wurtzite beryllium oxide [P63mc, No. 186], point defect V_O, M_tot = 0 μ_B at q = 0, M_tot = 1 μ_B at q = -1 by DD-r2SCAN (remark: one charge is never the lowest (negative U); such values missed their lab check) -> vertical emission energy if radiative (electron capture at charge 0) 0.33 eV, vertical photoionization energy (electron release from charge -1) 3.63 eV, vertical emission energy if radiative (hole capture at charge -1) 8.08 eV, vertical photoionization energy (hole release from charge 0) 11.38 eV
dissociation of adsorbed RhH(PF3)4 to adsorbed RhH(PF3)3 and PF3 on the Rh(111) surface with CO preadsorbed at a coverage of 5.7 nm⁻², slab cell with a surface area of 1.57 nm² by harmonic transition-state theory on r2SCAN+rVV10//rev-vdW-DF2 (remark: the same calculation in rev-vdW-DF2 missed its lab check on clean surfaces' barriers; the slab's lower magnetic state isn't used; may be too fast, as any rise to the separated fragments isn't counted) -> log10 of the forward rate constant in s⁻¹ (200 °C) 11.8, log10 of the forward rate constant in s⁻¹ (300 °C) 12.0, log10 of the forward rate constant in s⁻¹ (400 °C) 12.1
Si(100)-(2×1), with one F on each dimer atom, Ti atom (in C6H18N3Ti; bonded to 3 N, and to F of the surface) of reacted Ti(NMe2)4 (split into C6H18FN3Ti (with F from the slab, with no bond to the surface) and C2H6N (on Si)), coverage 0.85 per nm² by r2SCAN+rVV10 (remark: other products may be lower) -> bond length Ti-N 1.88 Å, bond length Ti-F (to the surface) 1.89 Å, height above the adsorbate-free surface's top heavy atom 2.2 Å
cubic gallium phosphide, O_P-Cd_Ga, charge 0, atom: Cd with 3 P at 2.50 Å and 1 O at 2.59 Å, part of the defect by HSE06 ΔSCF on r2SCAN geometries (remark: such values missed their lab check, which had only other elements; one k-point can split like atoms by about 0.3 eV) -> core-level Cd 3d binding-energy shift (relative to Cd on Ga's site at charge -1) 0.85 eV